First-principles data

[DFT-PBEsol] La3S4 (I-43d, no. 220): DOS within ~0.4 eV of E_F = 0.658 states/eV per atom, isotropic shear modulus μ (Hill approximation) = 40.05 GPa, aggregate Young's modulus Y (VRH) = 103.8 GPa, elastic stiffness constant C11 = 142.4 GPa, elastic stiffness constant C12 = 56.26 GPa, elastic stiffness constant C44 = 38.17 GPa
[SCAN+rVV10] HfGa12 (Fm-3m, no. 225): DOS within ~0.4 eV of E_F = 0.375 states/eV per atom
[DFT-PBEsol] MgLaPtIn3 (Pmma, no. 51): DOS within ~0.4 eV of E_F = 0.368 states/eV per atom
[hybrid DFT (HSE06)] VSn3S4Te4 (P3m1, no. 156): DOS within ~0.4 eV of E_F = 0.244 states/eV per atom, spin polarization around the Fermi energy = 13.50 %, largest local spin magnetic moment μ_spin = 1.957 μ_B